| formula | space group | case | method | result |
|---|---|---|---|---|
| La<sub>16</sub>InGa<sub>15</sub>O<sub>48</sub> | R-3 | - | HSE06 | calculated band gap 5.4 eV |
| Ba4ZrTi3O12 | R3m | - | HSE06 | density 6.05 g/cm³ |
| LiSb3O8 | P21/c | (111) surface | r²SCAN | ionization energy 7.6 eV |
| La4Pd3Sn | Pmm2 | - | BEEF-vdW | magnetic moment 0.0 μB per atom |
| Ag<sub>4</sub>Cu<sub>8</sub>AuP<sub>3</sub>S<sub>16</sub> | P1 | - | HSE06 | calculated band gap 0.2 eV |
| La<sub>2</sub>Te | I4/mmm | - | r2SCAN+rVV10 | bulk modulus 58 GPa |
| Bi2InTe4 | R-3m | - | r2SCAN+rVV10 | exfoliation energy 20.8 meV/Å²; exfoliation energy without the dispersion term 5.88 meV/Å² |
| LaAg(CO<sub>3</sub>)<sub>2</sub> | C2/c | (11-1) surface plane | r²SCAN | surface energy 0.5 J/m² |
| V<sub>5</sub>Si<sub>3</sub>B | P6<sub>3</sub>/mcm | (11-22) surface plane | r²SCAN | work function 4.4 eV |
| Hf<sub>4</sub>PbC<sub>3</sub> | P6<sub>3</sub>/mmc | - | r2SCAN+rVV10 | formation energy -1.0 eV per atom |
| Mo<sub>3</sub>C<sub>2</sub> | R-3c | sulfur at an interstitial site (S<sub>i</sub>) | r²SCAN | binding energy of one added S atom -2.06 eV; volume that one added S atom takes up 11.1 Å³; change of the cell's net moment with one S atom added 0.00 μB |
| AgTaN2 | I-42d | ion: Cu, by: interstitial, charge: 0, directions: 1 | r2SCAN (on a learned potential's structures, which DFT didn't relax again where its forces were small, with any size correction from that potential's own relaxations) | migration barrier for interstitial Cu in a neutral cell along the easiest path 0.954 eV |